Calculated properties

[HSE06] O₆P₂Pd [Pmna, No. 53], +1.5% [100] uniaxial strain: calculated smallest direct gap = 4.013 eV, energy relative to the unstrained cell = 1.186 meV/atom, uniaxial stress, positive in tension = 1.823 GPa
[HSE06] AlInN₂ [P3m1, No. 156], external pressure of 7.5 GPa: calculated smallest direct gap = 2.309 eV; vs measured: Al0.5In0.5N (alloy, wurtzite, P63mc): optical gap = 2.56 eV (film, sputtered on sapphire, degenerate n-type 10^20-10^21 cm-3, Burstein-Moss shifted)